Simulation summary

Within r²SCAN, EuAuGe in Imm2 is found to have a resistivity–mean free path product along the worst axis of 39.8 ×10⁻¹⁶ Ω m² and a charge-current spin polarization Pj of 10 %. Au14AgPt in Amm2, no. 38 was studied in r²SCAN, where its resistivity–mean free path product along the worst axis equals 13.4 ×10⁻¹⁶ Ω m². Within r²SCAN, ZnFeV in I4mm, no. 107 is found to have a resistivity–mean free path product along the worst axis of 19.8 ×10⁻¹⁶ Ω m² and a charge-current spin polarization Pj of -5 %. Within r²SCAN, Ni3MgSi2 in P63/mmc, no. 194 is found to have a resistivity–mean free path product along the worst axis of 14.4 ×10⁻¹⁶ Ω m². Within r²SCAN, CoFe2Si in P4mm, no. 99 is found to have a resistivity–mean free path product along the worst axis of 272 ×10⁻¹⁶ Ω m². BiY3Sb2 in Immm, no. 71 was studied in r2SCAN+rVV10, where its resistivity–mean free path product along the worst axis equals 74.0 ×10⁻¹⁶ Ω m². AuCuSb4 in P21/c, no. 14 was studied in r²SCAN, where its resistivity–mean free path product along the worst axis equals 18.2 ×10⁻¹⁶ Ω m². Within r²SCAN, InAgPt2 in P4/mmm, no. 123 is found to have a resistivity–mean free path product along the worst axis of 21.4 ×10⁻¹⁶ Ω m². Within r²SCAN, AuPdSe4 in C2/m, no. 12 is found to have a resistivity–mean free path product along the worst axis of 37.3 ×10⁻¹⁶ Ω m². Ti2Zr2C3 in C2/m, no. 12 was studied in r²SCAN, where its resistivity–mean free path product along the worst axis equals 39.5 ×10⁻¹⁶ Ω m². Within r²SCAN, Ca5PtAg4 in P4/mmm is found to have a resistivity–mean free path product along the worst axis of 12.6 ×10⁻¹⁶ Ω m². Within r²SCAN, Ga2Nb5Ge in I4/mcm, no. 140 is found to have a resistivity–mean free path product along the worst axis of 24.1 ×10⁻¹⁶ Ω m². Al3Ta2Zr4C3 in C2/c, no. 15 was studied in r²SCAN, where its resistivity–mean free path product along the worst axis equals 28.5 ×10⁻¹⁶ Ω m². CoWSi in Pnma, no. 62 was studied in r²SCAN, where its resistivity–mean free path product along the worst axis equals 29.1 ×10⁻¹⁶ Ω m². Zn4Pt15Sb in P4/mmm, no. 123 was studied in r²SCAN, where its resistivity–mean free path product along the worst axis equals 24.7 ×10⁻¹⁶ Ω m². Within r²SCAN, Sn3In3Au3Pd in P3m1, no. 156 is found to have a resistivity–mean free path product along the worst axis of 32.0 ×10⁻¹⁶ Ω m². Zn2PtTi3 in P4mm, no. 99 was studied in r²SCAN, where its resistivity–mean free path product along the worst axis equals 141 ×10⁻¹⁶ Ω m². Al2Co5SiB2 in P4/mbm, no. 127 was studied in r²SCAN, where its resistivity–mean free path product along the worst axis equals 30.9 ×10⁻¹⁶ Ω m² and its charge-current spin polarization Pj equals 30 %. Within r²SCAN, Mg5Sr2As3N2 in I4/mmm, no. 139 is found to have a resistivity–mean free path product along the worst axis of 126 ×10⁻¹⁶ Ω m². Within r²SCAN, Y2Zr3Si4 in P21/c is found to have a resistivity–mean free path product along the worst axis of 31.5 ×10⁻¹⁶ Ω m². Ba3MgPt2O9 in P63/mmc was studied in r²SCAN, where its resistivity–mean free path product along the worst axis equals 92.4 ×10⁻¹⁶ Ω m² and its charge-current spin polarization Pj equals -99 %. Within r²SCAN, Zn4CuPdLa2 in Amm2, no. 38 is found to have a resistivity–mean free path product along the worst axis of 29.6 ×10⁻¹⁶ Ω m². CuLa2Te4 in P21/m, no. 11 was studied in r2SCAN+rVV10, where its resistivity–mean free path product along the worst axis equals 471 ×10⁻¹⁶ Ω m². Within r²SCAN, Mg4LaCa in Imm2, no. 44 is found to have a resistivity–mean free path product along the worst axis of 22.9 ×10⁻¹⁶ Ω m².